Calculated properties

r²SCANh predicts that Ag8Hf3Sn(PO4)8 [P-1] has a magnetic moment of 0.00 μB per atom.

HSE gives SrS3 [P-421m] a theoretical Eg (direct) of 2.58 eV and a theoretical band gap including spin-orbit coupling of 2.58 eV.